Simulation summary

## Zn2HfGeO6 (R3, rhombohedral)
PBEsol results
average volume per atom: 10.5 Å3/atom

## indium oxide (C2/m, monoclinic), (100)-oriented surface, 6.4 Å film
PBE results
CBM depth below vacuum: 5.43 eV
measured: In2O3 (Ia-3): electron affinity 4.5 eV

## InGaSeTe (P3m1, trigonal), sheet, 3 layers
MACE-MPA-0+D3(BJ) (machine-learned potential) results
cleavage energy: 0.42 J/m²

## WMo3C4 (tungsten molybdenum carbide) (Imm2, orthorhombic), titanium incorporated on the tungsten sublattice, 1 in 4
PBEsol results
a: 2.895 Å
b-axis lattice constant: 11.23 Å
c: 5.014 Å
average distance from the impurity site to the 6 nearest atoms: 2.204 Å
change in average atomic volume: -0.013 %

## SiGeN2O (Cc, monoclinic)
SCAN results
remark: doubtful: it includes the strain energy of another functional's geometry
mixing enthalpy with respect to Cmc21 Ge2N2O and Cmc21 Si2N2O: 1.414 meV atom⁻¹

## PtPdGeSi (Pmn2_1, orthorhombic)
PBEsol results
heat of formation: -0.60 eV per atom

## InAlPAs (P3m1, trigonal), zinc incorporated on the aluminum sublattice (site 1 of 3), 1 in 9
RPBE results
theoretical max. energy gap near E_F: 1.071 eV
theoretical gap between the highest occupied and lowest unoccupied levels: 0.000 eV

## Nb2CAs MAX phase (P6_3/mmc, hexagonal), neutral interstitial arsenic, 32-atom cell
r²SCAN results
density of states within about 0.4 eV of the Fermi energy: 0.374 states/eV per atom

## NbWTe4 (niobium tungsten telluride) (Cm, monoclinic), sheet, 1 layer
rVV10 results
cleavage energy: 0.50 J/m²

## Cs2TlGaCl3F3 (R3m)
PBE results
crystal density: 4.400 g/cc
mean NN distance: 2.610 Å
a: 7.182 Å
c: 17.82 Å
average distance between Tl and its 3 nearest neighbours: 2.265 Å
average distance between Ga and its 3 nearest neighbours: 2.454 Å

## Ga5P2As3 (Cm), (010) surface, 7.9 Å film
HSE06@PBE results
ionization potential (IP): 5.47 eV

## In2GaN3 (indium gallium nitride) (Cmc2_1, orthorhombic), (100)-oriented surface, 5.2 Å film
LDA results
specific surface energy: 1.80 J/m²